DFT-LDA predicts that V₂SrBa₂O₈ [R3̄m] (remark: doubtful: it includes the strain energy of another functional's geometry) has an energy of mixing from Ba3V2O8 and Sr3V2O8 in the R-3m structure of 17.28 meV/atom.